compound & space group & theory & κ$_{L}$ along a at 300 K (BTE, r2SCAN) [W/mK] & phonon thermal conductivity along b at 300 K from r²SCAN Boltzmann transport calculations [W/mK] & c-axis lattice thermal conductivity at 300 K from the Boltzmann transport equation with r2SCAN [W/mK] & Λ at κ$_{cum}$/κ$_{L}$ = 0.5 (r2SCAN phonon BTE, 300 K) [nm] & lattice contribution to the thermal conductivity at 300 K (directional average, single isotope per element, r2SCAN + BTE) [W/mK] & τ$_{4ph}$⁻¹/τ$_{tot}$⁻¹ for heat-carrying modes (r2SCAN-BTE, T = 300 K) [%] \\
\hline
rhombohedral KLaTe$_{2}$ & R$\bar{3}$m & r²SCAN & 3.22 & 3.22 & 1.42 & 21.3 & 2.66 & 14.3 \\